Crystal; Case; Functional; Remark; Result
bare Mo(110); "band of the C-H stretch of CH3 bonded to Mo and Si (the lower in wavenumber of 2 such; 2 modes per cell) at the reacting site before the step Cl* + SiMe3* → SiMe3Cl (earlier: SiMe3Cl dissociates at its bond to Cl), 1.1 nm² cell"; DFT-PBEsol; such values missed their lab check in r2SCAN+rVV10; harmonic freq. (intensity-weighted avg.) 2425 cm-1
RuCl3F + HF → RuCl2F2 + HCl (gas-phase protonolysis); -; ωB97M-V//ωB97X-D3(BJ); "this method missed its lab check on activation energies; a ground state's spin is unsure; spin-contaminated"; enthalpy of the singlet transition state relative to the separated reactants at 298 K 52.5 kJ/mol